First-principles data

the gas-phase dissociative ionization e⁻ + ZrCl4(NCMe) → ZrCl3(NCMe)⁺ + Cl + 2 e⁻, NCMe: acetonitrile | PBE0-D3(BJ)//ωB97X-D3(BJ) (remark: not checked against measurements) | reaction threshold energy from thermochemistry at 0 K 10.47 eV
gas-phase ion-pair formation e⁻ + Hf(NH2)2(NMe2)2 → Hf(NH2)2(NMe2)⁺ + NMe2⁻ + e⁻ | ωB97M-V//ωB97X-D3(BJ) (remark: not checked against measurements) | reaction threshold energy from thermochemistry at 0 K 9.19 eV